First-principles data

formula & space group & system & functional & remark & result \\
\hline
ilmenite-type MgGeO3 & R-3 & - & DFT-HSE06 & - & harmonic mean of the directional hole effective masses 1.690 mₑ \\
Ti$_{5}$S$_{4}$ & I4/m, #87 & (110) surface plane, 6.6 Å film & DFT-r2SCAN & - & average nearest-neighbor distance ⟨d$_{NN}$⟩ 2.448 Å; film thickness (nucleus to nucleus) 4.296 Å; minimum interatomic distance 2.422 Å \\
beta-strontium cyanamide & R$\bar{3}$m, #166 & (10$\bar{1}$0) surface plane, 6.8 Å film & HISS & - & electron affinity (EA) 2.79 eV \\
Ca$_{8}$As$_{5}$S & I$\bar{4}$, #82 & aluminum replacing arsenic (AlAs) (site 2 of 2), 1 in 10 & DFT (LDA) & doubtful: it includes the strain energy of another functional's geometry & substitutional energy 2.45 eV \\
Ti$_{3}$RuZn$_{2}$ & P4/mmm, #123 & (101) surface plane, 8.8 Å film & DFT-PBEsol & - & workfunction 3.87 eV \\
Zr$_{6}$AuBi$_{2}$ & P31m, #157 & neutral interstitial hydrogen (H$_{\mathrm{i}}$), 27-atom cell & LDA (VWN) & - & density of states N(E) averaged over approximately E$_{F}$ ± 0.4 eV 0.730 states/eV per atom \\
YNi$_{2}$Cu$_{4}$ & I4/mmm, #139 & (101) surface plane, 3.8 Å film & DFT (LDA) & - & calculated band gap E$_{g}$ 0.00 eV \\
AuAg$_{8}$In$_{3}$ & P3m1, #156 & neutral gold-on-silver antisite (AuAg) (site 7 of 8), 48-atom cell & HSE12 & doubtful & density of states N(E) averaged over approximately E$_{F}$ ± 0.4 eV 0.185 states/eV per atom \\
β-PbO2 & P42/mnm & Nb substituting for Pb, 1 in 8 & DFT-PBEsol & - & substitutional energy -6.43 eV \\
TaNbO$_{5}$ & C2, #5 & chlorine replacing oxygen (ClO) (site 1 of 6), 1 in 20 & DFT-PBEsol & - & calculated widest band gap in the vicinity of the Fermi level 2.652 eV; calculated HOMO-LUMO gap 0.000 eV \\
Ti$_{4}$SiN$_{2}$ & Cmcm, #63 & oxygen replacing nitrogen (ON), 1 in 12 & DFT-HSE06 & - & substitutional energy -1.27 eV \\
B11 TiAg & P4/nmm & - & r²SCAN-L & - & density of states N(E) averaged over approximately E$_{F}$ ± 0.4 eV 0.576 states/eV per atom \\